First-principles data

When SiH4* dissociation to SiH3* and H* on the Ni/Si-terminated NiSi(111) surface at a preadsorbed CH2CHCH2 coverage of 1.7 nm⁻² (slab cell with a surface area of 1.16 nm²) is calculated with harmonic transition-state theory on RPBE//rev-vdW-DF2 (remark: it may split as it lands; the reactant is unbound in this method, so this means little), the 200 °C forward rate constant, log10(k/s⁻¹) is 11.8, the 300 °C forward rate constant, log10(k/s⁻¹) is 11.8 and the 400 °C forward rate constant, log10(k/s⁻¹) is 11.9.
We ran r2SCAN on HSE06 geometries on vanadium at the aluminum position in wurtzite AlN (charge -1, spin 3/2, about C1 symmetry, nucleus: N with 3 Al at 1.83 to 1.85 Å and 1 V at 2.07 Å, 2.07 Å from the atom with the most spin) and found that its ¹⁴N NQCC is 0.24 MHz and its Voronoi spin population of the atom is 0.065 electrons.
We ran PBEsol on the band of the bend of CH bonded to two O (mixed with the O-C stretch of CH bonded to two O; the higher in wavenumber of 2 such; one mode per cell) at the reacting site after the step O-HfCl3* + HCOOH → O-HfCl2(O2CH)* + HCl (earlier: HfCl4 binds at O-H and loses Cl as HCl) on α-cristobalite SiO2(101) with 4.9 single silanols per nm² (1.6 nm² cell) (remark: such values missed their lab check in r2SCAN+rVV10; another conformer than in r2SCAN+rVV10; the product may have lower forms) and found that its vibrational frequency in the harmonic approximation is 1263 cm^-1.
We ran ωB97M-V//r2SCAN+rVV10 on the reaction SiCl3* → SiCl2* + Cl* (further dissociation; following Si2Cl6 → SiCl3* + SiCl3*; the grafted Si is bonded to one N of the surface; SiCl3 = trichlorosilyl) on β-Si3N4(0001) without adsorbates (in-plane supercell area 1.50 nm²) (remark: not checked against measurements; other bonds change too; the starting surface has a lower form) and found that its energy of the products relative to the reactants is -2.86 eV.
When the formation of Rh* and PF3* from Rh(PF3)* on Rh(111) precovered with 6.0 × 10¹⁴ P atoms/cm² (slab cell with a surface area of 1.01 nm²) is calculated with harmonic transition-state theory on RPBE//rev-vdW-DF2 (remark: the surface itself rearranges; the barrier may be too high, as the path starts above the reactants' lowest state), the log10 k_b (s⁻¹ per site, unit coverages) at 300 °C is 4.6.
We ran r2SCAN+rVV10 on a neutral Te atom on Ge's site in 2×1 reconstruction of the clean Ge(001) surface (in-plane supercell area 1.28 nm²) (remark: includes a rearrangement of the surface; the dopant has lost some of that site's bonds) and found that its ⟨d(Te–host)⟩, layer 4, under a dimer row is 2.67 Å.
We ran r2SCAN on HSE06 geometries on tin at the gallium position adjacent to a zinc-on-gallium antisite defect in monoclinic InGaZnO4 [P2/m, no. 10] (Ga and Zn ordered in rows, charge +1, spin 1/2, about C1 symmetry, nucleus: O with 1 Zn at 1.97 Å and 3 In at 2.17 to 2.19 Å, 2.87 Å from the atom with the most spin) and found that its ¹⁷O quadrupolar coupling constant C_Q is -1.12 MHz and its Voronoi spin population of the atom is 0.067 electrons.
We ran optB88-vdW on rev-vdW-DF2 geometries on an ordered monolayer of the alcohol C8H18O (R-OH → RO* + ½ H2, R = octyl) on bare RuAl(110) (5.32 molecules per nm², 2 per cell) (remark: this kind of calculation missed its lab check; r2SCAN+rVV10's magnetism here may be an artefact; such changes were mostly too negative; noisy by about 0.05 eV) and found that its work function shift relative to the uncoated surface is -2.16 eV.
When N on O's site in amorphous In-Ga-Zn oxide (In:Ga:Zn = 1:4:1) (at an O site originally bonded to Ga at 1.85 Å, Ga at 1.91 Å, Ga at 2.01 Å) is calculated with HISS (remark: a learned potential made the glass; not checked against measurements, and a related check on crystals missed; a single hole may be bound too weakly; one site in one model; includes a lasting rearrangement of the glass), the effective electron–electron correlation energy U is -0.92 eV.
We ran r2SCAN+rVV10 on an O atom (bonded to C, and to 3 Mo of the surface) of intact adsorbed 2,2,6,6-tetramethyl-3,5-heptanedione (enol) on bare Mo(110) (coverage 0.65 per nm²) and found that its oxygen–carbon bond length is 1.42 Å, its minimum adsorbate–substrate bond length d(O–Mo) is 2.10 Å, its longest adsorbate–surface O–Mo bond is 2.56 Å and its vertical distance above the highest heavy atom of the adsorbate-free surface is 1.6 Å.
We ran PBEsol on ruthenium diffusing interstitially in rhombohedral perovskite LaAlO3 (path: the lowest for long-range travel, charge +1) (remark: an unconfirmed saddle; not checked against measurements) and found that its barrier height for migration is 2.32 eV.
When the reaction SiH3N(CH3)2* → SiH2N(CH3)2* + H* on Si-terminated CoSi2(111) precovered with 0.7 iPr-dad per nm² (1.49 nm² cell, iPr-dad: 1,4-diisopropyl-1,4-diazabutadiene) is calculated with harmonic transition-state theory on rev-vdW-DF2 (remark: this method missed its lab check on clean surfaces' barriers; it may split as it lands; the saddle is mainly another motion than the bond's breaking; may be too fast, as any rise to the separated fragments isn't counted), the 200 °C forward rate constant, log10(k/s⁻¹) is 7.3, the 300 °C forward rate constant, log10(k/s⁻¹) is 8.2 and the 400 °C forward rate constant, log10(k/s⁻¹) is 8.8.
When sodium at the rhodium position in orthorhombic RhSi [Pnma, no. 62] is calculated with RPBE on r2SCAN geometries (remark: not checked against measurements), the Na impurity formation energy, referenced to bulk Na and bulk Rh is 3.60 eV.
We ran TASK on W on Si's site near the interface of Si4O5N2 on Si(001) (1.4 Å into the amorphous Si4O5N2 from interface 2, at a site bonded to 1 N + 3 O) (remark: one site in one model; includes a wider rearrangement of the stack; its rebonding leaves an atom further out short of a bond; the same calculation in HSE06 missed its lab check) and found that its 0/-1 CTL with respect to the VBM of Si is 0.55 eV.
We ran RPBE on S substituting for Ti at the coincidence interface of C54 TiSi2(001) with N-terminated TiN(111) (one solute atom per 1.38 nm², matched at 7:19 surface cells, rotated by 4.2°, TiN strained by -3.1% and -3.6%, with a the shortest axis and c the longest) (remark: not checked against measurements; an idealized interface, with no sites tried inside the TiN; may depend strongly on the coverage; the solute relaxes over 1 Å off that site) and found that its minimum segregation energy over all sites, relative to a substitutional site in bulk TiSi2 (negative if bound) is -2.07 eV.
We ran LC-ωPBE-D3(BJ)/SMD//B3LYP-D4 with no outer waters on the aqueous conversion of [Cu(NH2OH)3]⁺ (trigonal planar, singlet, ligand bound by 3 amine N, protonated at O on N ×3) to [Cu(NH2OH)3]⁺ (T-shaped, singlet, ligand bound by 1 O on N and 2 amine N, protonated at O on N ×2 and amine N) (ligand, in any protonation state: hydroxylamine) (remark: not checked against measurements) and found that its standard free energy change ΔG° at 25 °C is 7.0 kJ mol⁻¹.
When an ordered monolayer of the carboxylic acid C19H38O2 (R-COOH → RCOO* + H*, R = octadecyl, H* on a surface anion) on bare tetragonal SrTiO3(001), TiO2-ended (4.95 molecules/nm², 3 per cell) is calculated with rev-vdW-DF2 (remark: this kind of calculation missed its lab check), the monolayer thickness (top atom of the uncoated surface to top atom of the molecules, excluding H) is 22.4 Å.
We ran ωB97M-V//ωB97X-D3(BJ) on the gas-phase ion-pair formation e⁻ + Co(CO)2(NO)(SMe2) → Co(CO)(NO)(SMe2)⁻ + CO⁺ + e⁻ (remark: not checked against measurements; spin-contaminated) and found that its 0 K thermochemical limit for the reaction is 14.77 eV.
When the reaction Si(OH)3-SiF3 + HF2⁻ (Si-Si cleavage, aqueous, Si cluster model) (with 3 extra explicit water molecules and 1 M etchant, via an associative route) is calculated with ωB97M-V/SMD//B3LYP-D4 (remark: this method missed its lab check), the product complex (PC) electronic energy relative to infinitely separated reactants is -183.1 kJ mol⁻¹.
When chromium at the gallium position in zinc-blende GaSb [F-43m, no. 216] (μ_tot(q = 0) = 3 μB, μ_tot(q = -1) = 4 μB) is calculated with HSE06 (remark: may be a broken-symmetry spin state; such values missed their lab check), the Franck–Condon relaxation energy in charge state 0 after a vertical transition from charge state -1 is 0.09 eV, the S_HR in charge state 0, from the geometry of charge state -1 is 11, the effective mode energy in charge state 0, one-dimensional 0/-1 configuration coordinate is 8 meV, the Franck–Condon relaxation energy in charge state -1 after a vertical transition from charge state 0 is 0.09 eV, the S_HR in charge state -1, from the geometry of charge state 0 is 11 and the effective mode energy in charge state -1, one-dimensional 0/-1 configuration coordinate is 7 meV.
When CH3CHOH on Cl-precovered Ru(0001) (5.9 Cl/nm²) (slab cell with a surface area of 1.02 nm²) is calculated with r2SCAN+rVV10//rev-vdW-DF2 (remark: the same calculation in rev-vdW-DF2 missed its lab check on clean surfaces), the E_form (ref. CH4(g), H2O(g), H2(g)) is 1.51 eV and the change in E_ads with respect to the pristine surface (positive = less strongly bound) is 0.27 eV.
When a free-standing 2.94 nm thick (110) film of MoSi2 [I4/mmm] (13 atomic layers, with 5.6 H atoms/nm² adsorbed in an ordered layer on the top face, 300 K, current along [1-1-1], by projection on atomic spheres) is calculated with r2SCAN, the surface-state fraction G_SS/G of the ballistic conductance (states over 75% localised within 5 Å of the surface) is 51 %.
When a substitutional indium dopant adjacent to a chromium interstitial defect in c-Si (charge 0, spin 5/2, about C3v symmetry, nucleus: Si with 4 Si at 2.35 to 2.42 Å and 1 Cr at 2.74 Å, 2.74 Å from the atom with the most spin, mean of 3 alike) is calculated with r2SCAN on HSE06 geometries, the Voronoi spin population of the atom is 0.063 electrons.
When Al(111)-supported Nb5 cluster (most stable of the structures adsorbed flat) is calculated with r2SCAN+rVV10, the d_min(Nb-Nb) in the cluster is 2.41 Å, the minimum distance to surface Al atoms is 2.61 Å, the cluster-projected net spin moment, Hirshfeld scheme is 1.4 μB and the cluster/support interaction energy with the isolated cluster kept at its adsorbed geometry (positive for attraction) is 12.31 eV.
When nitrogen at the oxygen position adjacent to a copper interstitial defect in alpha-Al2O3 [R-3c, no. 167] (charge +1, spin 1/2, about C1 symmetry, nucleus: O with 4 Al at 1.91 to 2.08 Å and 1 Cu at 1.96 Å, 1.96 Å from the atom with the most spin) is calculated with HSE06, the isotropic ¹⁷O hyperfine constant A_iso is -30.7 MHz, the ¹⁷O anisotropic HFCC A_aniso (A∥ = A_iso + 2A_aniso) is -10.6 MHz, the ¹⁷O quadrupolar coupling constant C_Q is 2.19 MHz, the η is 0.51, the Voronoi spin population of the atom is 0.054 electrons and the PAW-sphere s spin population of the atom is 0.004 electrons.
When the gas-phase addition of Si2H6 to Ta((CH3)3CN)(N(CH3)2)3 to give Ta(SiH3NC(CH3)3)(N(CH3)2)3(SiH3) (with Si2H6 as the second reactant) is calculated with PW6B95-D3(BJ)//ωB97X-D3(BJ) (remark: not checked against measurements; a lower saddle may exist), the singlet TS enthalpy relative to isolated reactants (T = 298 K) is 97.6 kJ mol⁻¹.
When IrF6 adsorbed on Si-terminated IrSi(011) (axes b < a < c) precovered with 7.6 CH3 per nm² (slab cell with a surface area of 1.57 nm²) is calculated with rev-vdW-DF2 (remark: the layer rearranges into a higher form than its reference, and a lower one may exist), the nearest surface Si distance from adsorbate F is 1.71 Å and the longest iridium-fluorine bond length in the adsorbate is 2.23 Å.
When an O atom (neighbours In at 2.08 Å (which has 5 O), Zn at 2.17 Å (4 O), In at 2.17 Å (5 O), In at 2.23 Å (6 O); 2.51 Å from the defect) at an O vacancy (charge 0; the missing O was bonded to 1 In, 1 Ga and 2 Zn; nearest metals Ga at 1.5 Å, Zn at 1.7 Å, Zn at 2.1 Å, In at 2.4 Å and Zn at 3.4 Å) in amorphous In-Ga-Zn oxide (In:Ga:Zn = 4:2:3) (1 eV broadening, energy scale calibrated to ZnO's measured peak) is calculated with r2SCAN with a full core hole (remark: such values missed their lab check; a learned potential made the glass), the X-ray absorption onset E_onset at the O K edge (0.25 Mb criterion) is 531.25 eV, the center of gravity of the O K-edge absorption from 528 to 548 eV is 538.36 eV, the O K-edge XANES peak energy (peak 1 of 4) is 533.2 eV, the position of the 2nd of 4 oxygen K-edge absorption peaks is 538.1 eV, the O K-edge XANES peak position (peak 3 of 4) is 540.3 eV and the photon energy of the 4th of 4 absorption maxima at the oxygen K edge is 542.2 eV.
When the band of the Hf-Cl stretch of Cl bonded to Hf (mixed with the antisymmetric Hf-O stretch of OH bonded to two Hf; the higher in wavenumber of 2 such; one mode per cell) at the reacting site after the step O-HfCl3* + H2O → O-HfCl2(OH)* + HCl (earlier: HfCl4 binds at O-H and loses Cl as HCl) on a-HfO2 (6.7 OH/nm²) (1.2 nm² per periodic cell) is calculated with rev-vdW-DF2 (remark: not checked against measurements; one small patch, and a learned potential made the glass; the product may have lower forms; less sure, as it couples to atoms that were held), the I_IR per cell (E ⊥ surface) is 27 km/mol.
When Mg on B's site next to interstitial H in h-BN [P63/mmc] (at the measured lattice, charge +1, spin 1/2, about C1 symmetry, nucleus: N with 3 B at 1.44 to 1.46 Å, 2.42 Å from the atom with the most spin) is calculated with HSE06, the N_p↑ − N_p↓ in the atom's PAW sphere is 0.035 electrons.
When wurtzite Al0.67Sc0.33N with Zn on 8.33% of the cation sites and Hf on 8.33% of the cation sites (stress-free, one quasi-random Al24Sc16Hf4Zn4N48 cell, uniform polarization reversal through the layered hexagonal structure) is calculated with r2SCAN+rVV10 (remark: this method missed its lab check; real films switch at far lower fields), the E_c (intrinsic, max. path slope, forward) is 7.2 MV/cm and the intrinsic coercive field for backward switching, from the steepest slope of the energy path is 6.3 MV/cm.
When vacancy-assisted diffusion of substitutional indium on cobalt sites in alpha-Co (path: the lowest for long-range travel) is calculated with PBEsol (remark: a rival form or path lies close; the same calculation in RPBE missed its lab check), the migration volume ΔV_m = ∂E_m/∂P is 1.7 Å3, the ∂E_m/∂ε_biax in the (001) plane, tensile strain positive is -14 meV/%, the min. dE_m/dε over orientations (uniaxial stress ∥ [100], tensile ε > 0) is -44 meV/% and the (∂E_m/∂ε)_max over orientations, uniaxial stress along [100], tension positive is 57 meV/%.